[ωB97M-V//ωB97X-D3(BJ)] gaseous ReMe3, name: trimethylrhenium (remark: the singlet is spin-contaminated, so the true gap is probably about twice this): electronic energy of the singlet relative to the triplet = 0.37 eV
[r²SCAN] H interstitial at the coincidence-site-lattice interface between RuAl(110) and Ta-terminated TaN(0001) with the WC structure, interfacial solute density of one atom per 1.51 nm², 6:10 surface cells in coincidence at 24.7°, TaN side strained by 1.6% and -0.5% (remark: not checked against measurements; an idealized interface, with no sites tried inside the TaN; its electronic state is unsure; the host has moments that may be an artifact; the conductor would break within itself first): free-surface segregation energy from an interstitial site in bulk RuAl (negative if bound) (solute on the TaN fracture surface) = -1.82 eV
[HSE06 ΔSCF on r²SCAN+rVV10 geometries] amorphous SiO2 with 4.1 OH per nm², C atom (in C12H33HfN4; bonded to 2 H, N and C; C-N 1.46 Å, C-C 1.53 Å; one of 3 alike) of reacted Hf(NEtMe)4 (turned into C12H33HfN4 (with H from the slab, on O)), coverage 0.69 per nm² (remark: not checked against measurements; one small patch, and a learned potential made the glass; the surface is metastable, as it has a lower form; other products may be lower): core-level C 1s binding-energy shift (relative to C bonded to 2 H, N and C in gaseous Hf(NEtMe)4) = -0.65 eV
[GGA-PBEsol] the head-to-tail 90° domain wall on (011) in polar orthorhombic (Pca21) ZrO2, a twin that exchanges b and c, by the operation (-a,c,b) (remark: not checked against measurements): wall energy = 502.8 mJ/m², barrier for the whole wall to move one step (with oxygen staying in its cation tetrahedron) = 94.3 mJ/m², change in polarization across the wall (with oxygen staying in its cation tetrahedron) = 77.1 μC/cm²
[HSE06-D3(BJ)//r²SCAN+rVV10] amorphous Ta2O5 with a surface OH concentration of 4.7 per nm², reaction O-Hf(C5H5)(NMe2)2* + H2O → O-Hf(C5H5)(NMe2)(OH)* + HNMe2 (co-reactant's ligand exchange; following O-H* + HfCp(NMe2)3 → O-Hf(C5H5)(NMe2)2* + HNMe2; the grafted Hf is bonded to one O of the surface), surface supercell of 1.27 nm² (remark: not checked against measurements; one patch of a glass that a learned potential made): adsorption energy before reaction (negative if bound) = -0.70 eV, reaction energy (from the separated reactants to the separated products, at the best site found) = -1.03 eV
[RPBE ΔSCF on r²SCAN+rVV10 geometries] adsorbate-free W(110), surface W atom (bonded to 10 W, and to Ta of the adsorbate; level with the adsorbate-free surface's top heavy atom) beside reacted TaCl5 (split into Cl4Ta (on W) and Cl (on W)), 0.88 nm⁻² coverage (remark: its lab check passed, but had no case like this; other products may be lower): core-level W 4f7/2 binding energy (from the Fermi level, calibrated to one measured line) = 30.95 eV, core-level W 4f7/2 binding-energy shift (relative to the substrate's own line) = -0.44 eV
[r²SCAN on r²SCAN+rVV10 geometries] free-standing (110) slab of polar orthorhombic (Pca21) HfO2 with 8 cation layers, P ∥ c, 5 H2O(ads) per face, 36 Å² cell (remark: not checked against measurements; some molecules are loosely bound and turn easily; sensitive to the arrangement of H): magnitude of the difference between its faces' vacuum levels = 0.20 eV
[RPBE//rev-vdW-DF2] transfer of the cyclo[C(CHCH3)CHCHCHCH] ligand from Rh(cyclo[C(CHCH3)CHCHCHCH])(chd)* to the Rh(111) surface, leaving Rh(chd)*, chd: 1,3-cyclohexadiene (remark: this method puts whole depositions too far uphill): reaction energy (each species adsorbed separately) = -1.04 eV